First-principles data

Task: estimate the r2SCAN result for Cs2PdF6 [Fm-3m, no. 225] (-1% uniaxial strain along [111]).
Answer: mean electron effective mass 3.25 electron masses

Task: estimate the PBE result for a sheet of MgSn2O3 (+2% uniaxial strain along a shortest lattice vector).
Answer: mean electron effective mass 0.89 electron masses